Calculations on hexagonal Li5Se (P-62m) (on the lattice of Ag5Se) with vdW-DF2 yield an electronic density of states near the Fermi level (within about 0.2 eV) of 0.392 states/eV per atom.
Calculations on orthorhombic TaIrPtNi (Pmmm) with PBEsol+DMFT yield a long-time d-shell moment in the paramagnet (maximum over sites) of 0.034 μB, a highest instantaneous on-site magnetic moment of the d electrons of 1.032 μB and an effective mass enhancement of 1.109.
With PET-OMat-S+D3(BJ) (machine-learned potential), we obtain for trigonal HfSn4S6Se4 (P3m1) (+0.75% biaxial strain in the (0001) plane) an average volume per atom of 23.7 Å3/atom.
With r2SCAN+D3(BJ)-ATM, we obtain for Ba2TlTaO6 (Fm-3m) a calculated energy gap of 3.00 eV.
Calculations on tetragonal BeInAlSe4 (I-4) with HSE06 yield an average volume per atom of 24.2 Å3/atom.
Calculations on tetragonal CaCo2Ge2 (I4/mmm) with TM yield an electronic density of states near the Fermi level (within about 0.2 eV) of 0.405 states/eV per atom.
With SevenNet-l3i5 (machine-learned potential), we obtain for monoclinic Mg5HgO6 (C2/m) a G_Hill of 67.67 GPa, a VRH Young's modulus of 176.1 GPa, a Poisson's ratio (Hill) of 0.301, an aggregate compressional wave velocity V_P of 6.633 km/s, an isotropic aggregate V_S of 3.537 km/s and a θ_D from elastic constants of 533.9 K.
With r2SCAN, we obtain for trigonal CdSn2Se2Te (P3m1) (-3% biaxial strain in the (0001) plane) a strain along the (0001) plane normal of 3.905 %.
With MACE-MPA-0 (machine-learned potential), we obtain for HgCd4S2Te3 (R3m) a minimum optical phonon frequency ω_min at the Γ point (imaginary modes negative) of 20.81 cm-1.
Calculations on tetragonal ordered ZrTe0.75Se0.25 (I4mm) with LDA yield a ΔE_f of -1.03 eV per atom.
Calculations on Cu2InGaSe4 (I-4) with M06-2X yield a calculated energy gap of 4.02 eV.
Calculations on PbZn3TeS3 (Pm) with HSE06 yield a mass density of 5.273 g/cm^3, an avg. NN distance r_NN of 2.438 Å, an a of 5.978 Å, a cell parameter along the b axis of 4.089 Å, a c lattice constant of 8.143 Å and a cell angle beta (conventional cell) of 97.13 deg.